First-principles data

Compound, Space group, Theory, Remark, Result
IrAgCs₂Cl₆, #164, r²SCAN, -, hole effective mass (harmonic mean over directions) 2.282 m_0
Pd₂P₄SO₁₁, #3, GGA-PBEsol, -, hole effective mass (harmonic mean over directions) 5.816 m_0; Voigt–Reuss–Hill shear modulus 18.45 GPa; modulus of elasticity (Hill average) 46.35 GPa; largest normal-mode wavenumber at the simulation cell's Brillouin-zone center 1166 1/cm; ν_VRH 0.256; longitudinal wave velocity of the polycrystalline aggregate 4.044 km/s
B₄NP₂As, #8, N12, -, hole effective mass (harmonic mean over directions) 0.272 m_0
IrLiSe₂, #164, r²SCAN, -, hole effective mass (harmonic mean over directions) 0.697 m_0
PbSnMg₂PAs₃, #1, GGA-PBEsol, doubtful: the gap is so narrow that the bands may be inverted, hole effective mass (harmonic mean over directions) 0.088 m_0
Li₂NaN₉, #12, vdW-DF2, -, hole effective mass (harmonic mean over directions) 2.151 m_0; largest normal-mode wavenumber at the simulation cell's Brillouin-zone center 2153 1/cm; formation energy referenced to the R3̄m phases of NaN₃ and LiN₃ 6.991 meV per atom
Ga₂In₃AsSb₄, #160, HISS+SOC, doubtful: the gap is so narrow that the bands may be inverted, hole effective mass (harmonic mean over directions) 0.057 m_0
TlInCd2F4Cl2, I4mm, mTASK, -, hole effective mass (harmonic mean over directions) 0.963 m_0
InLi₅O₄, #12, GGA-PBEsol, -, hole effective mass (harmonic mean over directions) 1.027 m_0; Voigt–Reuss–Hill shear modulus 33.85 GPa; modulus of elasticity (Hill average) 88.27 GPa; ν_VRH 0.304; longitudinal wave velocity of the polycrystalline aggregate 5.999 km/s
TaCu₃S₃Te, #160, LDA, -, hole effective mass (harmonic mean over directions) 0.540 m_0; Voigt–Reuss–Hill shear modulus 30.94 GPa; modulus of elasticity (Hill average) 77.00 GPa; c11 84.42 GPa; c12 24.96 GPa
Zn₄MgS₄Te, #160, r²SCAN, -, hole effective mass (harmonic mean over directions) 0.330 m_0
Al₂InSb₃, #44, LDA, -, hole effective mass (harmonic mean over directions) 0.134 m_0
InB₄PSb₂As₂, #1, r2SCAN+rVV10, -, hole effective mass (harmonic mean over directions) 0.235 m_0; formation energy referenced to the I4̄ phases of InB₄PSb₄ and InB₄PAs₄ 27.22 meV per atom
ScGaSb2S6, Pm, v2-sregTM, -, hole effective mass (harmonic mean over directions) 0.543 m_0
Sn₂Fe₃Nb₂, #160, r²SCAN, -, hole effective mass (harmonic mean over directions) 1.040 m_0
CuLa₂LiO₂Te₂, #115, rMS-RPBEl, -, hole effective mass (harmonic mean over directions) 0.490 m_0
Li₃ClI₂, #44, r2SCAN+D3(BJ), -, hole effective mass (harmonic mean over directions) 1.115 m_0
ZnCd₂MgS₄, #6, r2SCAN+D4, -, hole effective mass (harmonic mean over directions) 0.541 m_0
HgSnS₂, #160, GGA-PBEsol, -, hole effective mass (harmonic mean over directions) 0.678 m_0; Voigt–Reuss–Hill shear modulus 13.48 GPa; modulus of elasticity (Hill average) 36.58 GPa; ν_VRH 0.357; longitudinal wave velocity of the polycrystalline aggregate 3.115 km/s
ordered ZnSe₀.₂₅Te₀.₇₅, #156, revTPSS, -, hole effective mass (harmonic mean over directions) 0.246 m_0
Zn₃MgCd₂Te₆, #1, TASK, -, hole effective mass (harmonic mean over directions) 0.307 m_0
Pb5S4Se, C2/m, r²SCAN, doubtful, hole effective mass (harmonic mean over directions) 0.147 m_0
AuKSi₂, #123, r²SCAN, -, hole effective mass (harmonic mean over directions) 0.500 m_0
GaPOS3, P1, LDA, doubtful, hole effective mass (harmonic mean over directions) 1.438 m_0
CuLaO₂, #194, AM05, doubtful, hole effective mass (harmonic mean over directions) 1.914 m_0
NaC₂O₂, #12, GGA-PBEsol, doubtful, hole effective mass (harmonic mean over directions) 2.755 m_0
Sn2NiF6, P-3, rVV10+SOC, -, hole effective mass (harmonic mean over directions) 2.971 m_0; maximum local spin moment 1.666 μ_B; largest single-atom μ_orb (magnitude) 0.147 μ_B
TiAg₂BeSe₄, #121, GGA-PBEsol, -, hole effective mass (harmonic mean over directions) 2.241 m_0; Voigt–Reuss–Hill shear modulus 11.29 GPa; modulus of elasticity (Hill average) 32.02 GPa; c11 78.62 GPa; c12 61.58 GPa
W₃Ge₂Si₄, #21, HSE, doubtful: the gap is so narrow that the bands may be inverted, hole effective mass (harmonic mean over directions) 0.448 m_0
Ca₄PAsI₂, #10, HSE, -, hole effective mass (harmonic mean over directions) 0.662 m_0; Voigt–Reuss–Hill shear modulus 21.12 GPa; modulus of elasticity (Hill average) 52.38 GPa; ν_VRH 0.240; longitudinal wave velocity of the polycrystalline aggregate 4.182 km/s; polycrystalline transverse sound velocity 2.445 km/s
Ag₂SrSe₂, #164, GGA-PBEsol, -, hole effective mass (harmonic mean over directions) 0.163 m_0; Voigt–Reuss–Hill shear modulus 17.09 GPa; modulus of elasticity (Hill average) 46.61 GPa; c11 92.10 GPa; c12 42.96 GPa
PdBaO₃, #194, LAK, doubtful, hole effective mass (harmonic mean over directions) 2.823 m_0